DFT results

γ-CuTi(001) slab, film 5.8 angstroms in thickness by LDA -> work function 3.55 eV
scandium diboride, film with its surfaces parallel to the (11-20) planes, thickness ≈ 11 Å, Zr substituted for the outermost Sc by LDA -> work function 4.04 eV
AsNbSi(100) slab (P4/nmm), film 8.7 angstroms in thickness by PBEsol -> work function 4.60 eV
AlCu (P21/m), (010) surface, 5.4 Å film by PBEsol -> work function 4.16 eV
PtRu₂(010) slab (Immm), film 7.6 angstroms in thickness by LDA+SOC -> work function 5.34 eV
iron diantimonide(001) slab (Pnnm), film 7.8 angstroms in thickness by LDA (remark: doubtful) -> work function 4.57 eV
Cu₄Pt(10-11) slab (R-3m), film 9.0 angstroms in thickness by LDA -> work function 5.15 eV
CuSSeZn(11-20) slab (P3m1), film 7.6 angstroms in thickness by PBE -> work function 5.71 eV
GeSi₃Ti₂(100) slab (C2), film 4.2 angstroms in thickness by PBEsol -> work function 4.30 eV
CdO (Fm-3m), (001) surface, 21.5 Å film by PBE -> work function 4.99 eV
Ge₃Sn₄(110) slab (C2/m), film 8.0 angstroms in thickness by LDA -> work function 4.33 eV
Ag₂Mg, film with its surfaces parallel to the (001) planes, ~10 Å slab cut parallel to {0001} of the hexagonal parent structure, with Hg occupying the outermost Ag sites by r2SCAN+D3(BJ) (remark: doubtful: the cells may differ in a second way, such as a distortion that only some of them made, so their differences needn't come from the stated change) -> work function 4.04 eV